Task: estimate the PBE+rVV10L result for Na$_{2}$AgCu$_{3}$Cl$_{6}$ (space group P31m) (remark: doubtful: it includes the strain energy of another functional's geometry).
Answer: alloy formation enthalpy from the P3m1 parent compounds AgCuCl$_{2}$ and NaCuCl$_{2}$ -3.895 meV/atom